Computed values

BaAu4ZnIn (I-4m2)
functional: DFT-HSE06
formation enthalpy: -0.4 eV atom⁻¹